HSE06 predicts that vanadium(III) fluoride (R-3c, No. 167) has a computed energy band gap of 3.38 eV.